SrLaMg$_{6}$ [#38] was studied in DFT (r2SCAN), where its formation energy equals -0.04 eV/atom.
Within DFT (r2SCAN), VTc$_{2}$Se$_{4}$ [#1] is found to have a formation energy of -0.73 eV/atom.
Within DFT (r2SCAN), CaSO4 [Pmn21] is found to have a formation energy of -2.36 eV/atom. Measurements on CaSO4 (insoluble form, Cmcm) find a formation enthalpy of -1434.1 kJ/mol (298 K).
Within r²SCAN+rVV10, Na$_{2}$CaNpSe$_{4}$ [#10] is found to have a formation energy of -1.75 eV/atom.
Within DFT (r2SCAN), Rb2Si4O9 [P63/m] is found to have a formation energy of -2.85 eV/atom. Experimentally, Rb2Si4O9 (phase not stated) has a formation enthalpy of -980.8 kcal/mol (single crystal, 298 K).
Er$_{4}$Co$_{3}$Ga$_{16}$ [#123] was studied in DFT (r2SCAN), where its formation energy equals -0.51 eV/atom.
Within r²SCAN+rVV10, C$_{10}$H$_{14}$N$_{2}$NiO$_{6}$ [#4] is found to have a formation energy of -0.50 eV/atom.
PuPoO$_{4}$ [#141] was studied in r²SCAN+U, where its formation energy equals -2.36 eV/atom.